First-principles data

Calculations on an isolated pair of neutral He and Ne atoms (lowest electronic state found, head-on collision, by centre-of-mass energy) with scalar-relativistic PBE0 (remark: the same calculation in r2SCAN missed its lab check on noble gases' repulsion below 80 eV) yield a distance of closest approach at 1 eV of 1.544 Å, a distance of closest approach at 3 eV of 1.291 Å, a distance of closest approach at 10 eV of 1.006 Å, a distance of closest approach at 30 eV of 0.714 Å, a distance of closest approach at 100 eV of 0.4137 Å and a distance of closest approach at 300 eV of 0.2606 Å.

With r²SCAN-D4//ωB97X-D3(BJ), we obtain for the gas-phase dissociative ionization e⁻ + CoCl2(OH) → CoCl2 + OH⁺ + 2 e⁻ (remark: not checked against measurements) a thermochemical threshold at 0 K of 15.50 eV.

With PBEsol ΔSCF on r²SCAN+rVV10 geometries, we obtain for a surface O atom (bonded to O, Zn and In; 2.6 Å below the adsorbate-free surface's top heavy atom) beside reacted F2 (split into F (on Ga and Zn) and F (on Zn)) on bare amorphous InGaZnO4 (coverage 0.86 per nm²) (remark: its lab check passed, but had no case like this; one small patch, and a learned potential made the glass; other products may be lower) an O 1s BE (vs. E_vac of the adsorbate-free surface, one-point calibration to experiment) of 538.13 eV and an O 1s binding energy shift relative to the substrate peak of 2.05 eV.

With RPBE, we obtain for the hop of a single Pd impurity into an adjacent Au vacancy in cubic Au (Fm-3m) (hop length 2.92 Å, hop vector (0, 0.5, 0.5) in units of the lattice vectors a, b, c) (remark: not checked against measurements) a migration barrier of 0.78 eV.

Calculations on single yttrium adatom on suspended monolayer HfSe2 (1T polytype) without defects with rev-vdW-DF2 on r²SCAN+rVV10 geometries (remark: not checked against measurements; may not be converged; assumes that the spin changes freely) yield a through-plane migration barrier across the sheet from the landing site of 2.43 eV.

Calculations on a niobium-for-aluminum substitution in cubic RuAl (Pm-3m) with r²SCAN + defect scattering theory (remark: not checked against measurements) yield a residual resistivity per atomic percent in the dilute limit of 4.27 μΩ cm per at.%.

Calculations on the intrinsic-type stacking fault on the (111) plane of cubic C (Fd-3m) (at an electron carrier density n_e of 2×10^20 cm^-3) with LDA on r²SCAN geometries (remark: not checked against measurements) yield a fault energy per unit area of 278 mJ/m².

Calculations on the reaction O-[C3H9Si]* + MoCl5 → O-MoCl4* + [C3H9Si]Cl at a full inhibitor layer of (dimethylamino)trimethylsilane (bound by SiMe3(NMe2) + H* → SiC3H9* + C2H7N; 2.0 per nm²), less one molecule per cell, on β-Si3N4(0001) with 6.0 OH and 6.0 NH per nm² (1.50 nm² cell, gas at 10 Pa) with transition-state theory on optB88-vdW//r²SCAN+rVV10 (remark: not checked against measurements; an unconfirmed saddle; the slab has a lower form; with estimated vibrations) yield a log10(k/s⁻¹) from the adsorbed state at 400 °C of -10.5.

With RPBE//rev-vdW-DF2, we obtain for Cu(Me-amd) adsorbed on Cu(111) (Me-amd: N,N'-dimethylacetamidinate) (remark: the same calculation in rev-vdW-DF2 missed its lab check on binding energies) a harmonic ΔG_ads at 200 °C, 10 Pa of 0.11 eV, a harmonic ΔG_ads at 300 °C, 10 Pa of 0.43 eV and a harmonic ΔG_ads at 400 °C, 10 Pa of 0.74 eV.

Calculations on w-CuI with a 180° domain wall on (10-10) (zigzag IDB*, -3% biaxial strain in the c-plane) with r2SCAN (remark: not checked against measurements) yield a polarization difference across the domain wall of 57.2 μC cm⁻².

With r²SCAN+rVV10, we obtain for the reaction Si-H* + Si2Cl6 → Si-Si(SiCl3)Cl2* + HCl (ligand exchange on a hydrogen-ended surface; SiCl3 = trichlorosilyl) on Si(111), with one H on each top Si atom (1.15 nm² cell) (remark: its k-points omit Γ, so the gap may be too wide) an E_HOMO − E_vac of the slab before the reaction step of -5.05 eV, a pre-reaction slab LUMO (vs. vacuum) of -3.62 eV and an E_HOMO (slab, vs. vacuum, after reaction, any gas product removed) of -5.47 eV.

With ωB97M-V/SMD//B3LYP-D4 with no outer waters, we obtain for the aqueous conversion of [Sb(HPO4)(OH)2(H2O)]⁻ (seesaw, singlet, ligand bound by 1 phosphoryl O, protonated at phosphoryl O) to [Sb(HPO4)(OH)2]⁻ (trigonal pyramidal, singlet, ligand bound by 1 phosphoryl O, protonated at phosphoryl O) (balanced by liquid water; ligand, in any protonation state: phosphate) (remark: not checked against measurements) a standard ΔG at 25 °C of -6.1 kJ mol⁻¹.

Calculations on the reconstructed fluorinated rutile TiO2(110) surface with terminal and bridging F, after adsorption of 1.7 HF/nm² (periodic surface cell, 1.15 nm² in area) with r²SCAN+rVV10 (remark: a rebuilt layer, which a real surface needn't reach; sensitive to the slab's thickness) yield a valence band edge of the top half of the slab, referenced to the vacuum level of -8.76 eV and an E_CBM − E_vac for the slab's top half of -5.72 eV.

Calculations on the gas-phase dissociative electron attachment e⁻ + tBuNHNH2 → tBu⁻ + N2H3 (parent molecule: tert-butylhydrazine) with r²SCAN-D4//ωB97X-D3(BJ) (remark: not checked against measurements) yield a thermochemical threshold at 0 K of 2.53 eV.

Calculations on near-interfacial nitrogen vacancy in the Al2O3/GaN(0001) system (6.1 Å inside GaN from its N-polar (000-1) interface with Al2O3 (interface 2), bonded to 4 Ga) with HSE06 (remark: one site in one model; a metastable level; not converged with the cell's size; this method missed its lab check) yield a thermodynamic charge-state transition energy (+3/+2) from the valence band top of GaN of 0.80 eV, a CTL (+3/+2) depth below the GaN CBM of 2.41 eV, a +3/+2 trap level above the valence band edge of amorphous Al2O3 of 2.29 eV and an E_c − E(+3/+2), amorphous Al2O3 of 3.14 eV.

With LDA, we obtain for aluminum–scandium co-doped tetragonal HfO2 (P42/nmc), on 6.25% and 6.25% of cation sites respectively, with 3.12% of O sites vacant as compensation (fully relaxed, single Hf28Al2Sc2O62 SQS) (remark: not checked against measurements; the tetragonal cell is distorted, and is tetragonal only on average) a shortest pseudocubic lattice parameter of 4.999 Å, an intermediate edge length of the pseudocubic cell of 5.015 Å and a longest pseudocubic axis of 5.072 Å.

With r²SCAN+rVV10, we obtain for Ge_Al substitutional defect at the 180° DW on (21-30) in wz-AlN (IDB* structure, kink-kink separation 2.5 cells, kink-mediated wall motion using the existing kinks, defect charge state q = +1, areal density 1/(82 Å²) on the wall) (remark: not checked against measurements) a total barrier to moving the same area of domain wall with no defect present of 1.025 eV.

Calculations on ZnMe2 adsorbed on Ru(0001), with a quarter layer of O in hcp hollows (2×2) (associative (non-dissociative) adsorption at 0.99 nm⁻²) with r²SCAN+rVV10 (remark: at best metastable, as a reacted form is lower in r2SCAN+rVV10) yield a slab deformation energy of 0.05 eV, an adsorbate deformation energy of 0.10 eV, an E_int between the deformed adsorbate and surface of -1.15 eV and a nonlocal correlation contribution to the adsorption energy (dispersion) of -0.47 eV.

With PBEsol + transition-state theory with r²SCAN vibrations, we obtain for orthorhombic RhSi (Pnma) (0.2 at.% Rh-rich) (remark: the same calculation in r2SCAN missed its lab check on diffusion in compounds; a lower path may exist) a local Arrhenius slope at 300 °C, as an activation energy, of the net-transport (not tracer) diffusivity of Si in the b direction of 1.11 eV, a log₁₀ of the b-axis Si diffusivity for net mass transport (not the tracer diffusivity) in cm²/s at 100 °C of -21.4, a log₁₀ of the b-axis Si diffusivity for net mass transport (not the tracer diffusivity) in cm²/s at 300 °C of -16.2 and a log₁₀ of the b-axis Si diffusivity for net mass transport (not the tracer diffusivity) in cm²/s at 400 °C of -14.7.

With HSE06-D3(BJ)//r²SCAN+rVV10, we obtain for the reaction C2H5* + H* → C2H6(g) (recombinative desorption) at an adatom and the nearest rest atom (N-C2H5 and Ga-H) on otherwise H-passivated GaN(0001) slab with the 2×2 N-adatom structure (slab model with a 1.05 nm² lateral cell) (remark: r2SCAN+rVV10 missed its lab check on barriers; the reference surface relaxed to a lower form) an activation energy of 4.05 eV and a reverse barrier height with respect to the products in their adsorbed state of 2.22 eV.

Calculations on the etch step (*O)3Si(CH3) + HF(g) → (*O)2SiF(CH3) + *OH (HF breaking the Si-O back bond) on hydroxylated α-cristobalite SiO2(101) (4.9 OH/nm², single silanols) (simulation box with 1.63 nm² in-plane area) with r²SCAN+rVV10 yield a change in surface-normal dipole per cell with products adsorbed vs. the pre-reaction surface (outward positive) of 0.03 e Å.

With HSE06, we obtain for interstitial O in amorphous In-Ga-Zn oxide (In:Ga:Zn = 2:1:1) (at a site where it rests at charge 0 as a peroxide ion, with O bonded to In at 2.25 Å, In at 2.30 Å, In at 2.63 Å, and O bonded to In at 2.18 Å, In at 2.29 Å, In at 2.30 Å) (remark: a learned potential made the glass; not checked against measurements, and a related check on crystals missed; the RPA puts such levels lower in energy; one site in one model; includes a lasting rearrangement of the glass) a transition level (2-/0) below E_c of 1.03 eV.

Calculations on a silicon-for-zirconium substitution in orthorhombic ordered Hf0.5Zr0.5O2 (Cmmm) (at the chemical-potential limit giving the lowest formation energy, Δμ(Si) = -7.11 eV, Δμ(Zr) = -9.04 eV (elemental references)) with r²SCAN with HSE06 band edges + a polaron self-interaction correction (remark: the host itself is unstable; the chemical potentials are unsure; not checked against measurements) yield a formation energy E_f of the defect with charge +1 for a Fermi level at the top of the valence band of 1.30 eV.

Calculations on *SiBrCl → *SiBr + *Cl on Mo3Si(110) (Si-terminated) with harmonic transition-state theory on rev-vdW-DF2 (remark: this method missed its lab check on barriers) yield a 200 °C forward rate constant, log10(k/s⁻¹) of 8.0, a 300 °C forward rate constant, log10(k/s⁻¹) of 8.9, a 400 °C forward rate constant, log10(k/s⁻¹) of 9.4 and a common logarithm of the rate constant of the back reaction in s⁻¹ per site, at 300 °C and unit coverages of 9.3.